ωB97M-V//r2SCAN+rVV10 predicts that the SiI4 adsorption complex on OH-covered amorphous Al2O3, with 7.2 OH groups/nm² (molecular adsorption, coverage 0.90 nm⁻²) (remark: not checked against measurements; one small patch, and a learned potential made the glass; the surface is metastable, as it has a lower form; at best metastable, as a reacted form is lower in r2SCAN+rVV10) has an adsorption energy (negative if bound) of -0.88 eV.
RPBE//rev-vdW-DF2 predicts that N2 adsorbed on Ni/Si-terminated NiSi(111) (remark: the same calculation in rev-vdW-DF2 missed its lab check) has an adsorption energy (negative if bound) of 0.59 eV and a formation energy (against NH3(g) and H2(g)) of 2.20 eV.
RPBE-D3//r2SCAN+rVV10 gives AlMe3 adsorbed on aminated monoclinic HfO2(001), with 3.8 bridging NH2 and 3.8 bridging OH per nm² (molecular adsorption, coverage 0.95 nm⁻²) (remark: not checked against measurements; counts from the monomer, though the vapour can be largely dimers; the surface is metastable, as it has a lower form) an adsorption energy (negative if bound) of -1.33 eV.
HSE06-D3//r2SCAN+rVV10 predicts that Ge2H6 on hydroxylated α-cristobalite SiO2(101) with 4.9 Q3 silanols per nm² (molecular adsorption, coverage 0.61 nm⁻²) (remark: the same calculation in r2SCAN+rVV10 missed its lab check) has an adsorption energy (negative if bound) of -0.46 eV.
RPBE-D3//r2SCAN+rVV10 predicts that AlCl3 on freestanding 1L-WSe2 (molecular adsorption, coverage 0.66 nm⁻²) (remark: not checked against measurements; counts from the monomer, though the vapour can be largely dimers) has an adsorption energy (negative if bound) of -0.86 eV.
vdW-DF2 gives MeNH2 adsorbed on Ru(0001), with a full layer of H in fcc hollows (molecular adsorption, coverage 0.99 nm⁻²) (remark: not checked against measurements) an adsorption energy (negative if bound) of -0.38 eV.
RPA@PBEsol//r2SCAN+rVV10 predicts that SiH4/freestanding 1L-MoS2 with V_S in the top S plane at a concentration of 1 per 16 sites of that plane (molecular adsorption, coverage 0.72 nm⁻²) (remark: not checked against measurements) has an adsorption energy (negative if bound) of -0.14 eV.
r2SCAN+rVV10 predicts that NH3 on mono-H-terminated Ge(100)-(2×1), both dimer atoms carrying one H each (molecular adsorption, coverage 0.78 nm⁻²) (remark: not checked against measurements) has an adsorption energy (negative if bound) of -0.27 eV.